HSE06-D3(BJ)//r2SCAN+rVV10 run on fluorinated m-HfO2(-111) with 18.3 F/nm², reaction Hf(HCOO)* + 3 F* → Hf vacancy + HfF3(HCOO)(g) at a top Hf atom (originally bonded to 6 F; already out on the surface, 6.3 Å from its lattice site), rebuilt surface, 1.31 nm² simulation cell (remark: not checked against measurements; includes a rearrangement of the surface; the surface has many rebuilt forms, and lower ones may exist; the surface is metastable, as it has a lower form) finished: desorption energy (E_des) of the etch product = 2.89 eV
HSE06-D3(BJ)//r2SCAN+rVV10 run on β-phase ZrF4(100) with a single added ZrF4 unit, reaction Zr(CH3COO)2* + 2 F* → ZrF2(CH3COO)2(g) at the added Zr atom (originally bonded to 6 F), 1.54 nm² surface cell (remark: not checked against measurements) finished: desorption energy (E_des) of the etch product = 2.80 eV
rev-vdW-DF2//r2SCAN+rVV10 run on 6-fold site of α-AlF3(01-12), reaction Al(HCOO)2* + F* → Al vacancy + AlF(HCOO)2(g) at a top Al atom (originally bonded to 6 F), 1.92 nm² surface cell (remark: not checked against measurements; a state may be metastable) finished: desorption energy (E_des) of the etch product = 5.80 eV